P at the C position (P_{C}) (next to 5 Hf and 1 Zr) in ordered Hf₁.₅Zr₀.₅CN in P4mm, #99 (1 in 8) was studied in MACE-MPA-0 (machine-learned potential), where its substitutional energy equals 1.12 eV.
Pd at the Ag position (Pd_{Ag}) in Ca₃Ag₂Al₇ in R-3m, #166 (1 in 8) was studied in r2SCAN+SOC, where its substitutional energy equals -1.34 eV.
Bi at the Pd position (Bi_{Pd}) in PdNiGe in P4/nmm, #129 (1 in 8) was studied in r2SCAN, where its substitutional energy equals 3.80 eV.
Within HSE06, Al at the Fe position (Al_{Fe}) in ZrFeCo₄ in F-43m, #216 (1 in 4) (remark: doubtful: it includes the strain energy of another functional's geometry) is found to have a substitutional energy of -0.70 eV.